First-principles data

RuMoV₂ (P4/mmm), in the Nb₂MoRu lattice / LAK / calculated E_gap 0.0 eV
InZnAg (F4̄3m) / HSE / ΔEf 0.1 eV per atom
GaMg₂PN₄ (Pmn2₁), biaxial ε∥ = +1.6%, (001) plane / r²SCAN / length of lattice vector a 6.242 Å / b 5.723 Å / c lattice constant 5.028 Å / density 3.797 g cm⁻³ / mean nearest-neighbour (NN) spacing 1.787 Å / shortest bond length from N to its first coordination sphere 1.643 Å
ordered ZnS₀.₄Te₀.₆ (I4̄m2) / TASK / reciprocal of the direction-averaged inverse hole effective mass 0.356 m0
ordered SrTe₀.₂₅Se₀.₇₅ (P4/mmm) / r2SCAN+D3(BJ) / static dielectric constant 11
ZrN2O6F2 (P-3m1) / SevenNet-0+D3(BJ) (machine-learned potential) (remark: without LO-TO splitting) / highest phonon wavenumber at q = 0 (without LO–TO splitting) 1093 cm⁻¹
OII-HfO₂, biaxial ε∥ = -2.4%, (001) plane / RS-DDH / calculated Eg (direct) 5.080 eV [expt.: unstrained HfO2 (phase not stated): smallest direct gap = 5.9 eV]
AuCuSb₄ (Fdd2) / r2SCAN+SOC / atomic volume 25 Å³ per atom
InPdNiSc (F4̄3m) / GGA-PBEsol / ΔEf -0.6 eV per atom
Zn₃Mg₂S₄Se (I4̄m2) / r2SCAN+D4 / wavenumber of the lowest-lying optical phonon at the Brillouin zone centre (negative if imaginary) 59.16 cm⁻¹ / mean high-frequency relative permittivity 4.817 / polarization-averaged long-wavelength refractive index 2.195 / birefringence (ne − no) -0.032
Al₂InP₃ (P3m1), under 3 GPa / GGA-PBEsol / wavenumber of the lowest-lying optical phonon at the Brillouin zone centre (negative if imaginary) 57.26 cm⁻¹ / average κL at 300 K 27.87 W/m-K / lattice thermal conductivity κ⊥ (normal to c) at 300 K 32.91 W/m-K / κL along the c axis at 300 K 17.77 W/m-K / direction-averaged lattice contribution to the thermal conductivity at 300 K with every element isotopically pure 27.92 W/m-K
NaLa2TaO6 (P21/c) / r²SCAN / static dielectric constant 26
Ge2NiF6 (P-3) / DFT-LDA / conduction-band effective mass 2.18 m0
MgCs₂C₂O₆ (R3̄m) / HSE / calculated Eg (direct) 4.805 eV
H₄GeNCl₃ (R3), under 1 GPa / vdW-DF2 / wavenumber of the lowest-lying optical phonon at the Brillouin zone centre (negative if imaginary) 66.44 cm⁻¹
Nb3Fe3Ni3InGa2 (Imm2) / DFT-LDA / average DOS within approximately ±0.4 eV of the Fermi level 0.902 states/eV per atom / spin polarization P close to the Fermi level -3.76 % / highest spin magnetic moment among all atomic sites 0.975 Bohr magnetons
AuLiH₂ (R3̄m) / GGA-PBEsol / wavenumber of the lowest-lying optical phonon at the Brillouin zone centre (negative if imaginary) 238.8 cm⁻¹
Sn2Si3 (Cm), on the lattice of Ge2Si3 / HSE / average DOS within approximately ±0.2 eV of the Fermi level 0.045 states/eV per atom
VAg₃S₃Se (R3m) / HSE (remark: doubtful) / conduction-band effective mass 4.11 m0
LuRhF6 (R-3) / r²SCAN / mean high-frequency relative permittivity 2.642 / polarization-averaged long-wavelength refractive index 1.625
WZrS₄ (P6̄m2) / GFN1-xTB (tight binding) (remark: doubtful: it relaxed to a cell whose proportions differ from the given one's by over 8%) / average DOS within approximately ±0.2 eV of the Fermi level 0.632 states/eV per atom / G_VRH 23.33 GPa / Young's modulus (Voigt–Reuss–Hill average) 61.53 GPa / Poisson's ratio (Voigt–Reuss–Hill average) 0.319
rock-salt NbC (Fm-3m), +2.25% uniaxial strain along [111] / PBEsol+DMFT / largest persistent d-electron local moment in the paramagnet 0.024 Bohr magnetons / maximum instantaneous local moment of a d shell 1.653 Bohr magnetons / quasiparticle mass enhancement 1.054
SnCdO₃ (P2₁/m) / r²SCAN / conduction-band effective mass 0.23 m0
TiO₂(B) (C2/m), shear strain of +1.5% between the [001] and [010] directions / HSE06+BSE / exciton binding energy (lowest direct state) 0.536 eV / excitation energy of the lowest-lying bright excitonic state 4.029 eV / refractive index at λ = 589 nm from the Bethe–Salpeter equation 2.455 [expt.: unstrained TiO2 (anatase, I41/amd): refractive index = 2.55 (in air); unstrained TiO2 (rutile, P42/mnm): exciton binding energy = 4 meV (1.6 K, approximate, 1s exciton peak below main edge, wavelength-modulated optical absorption)]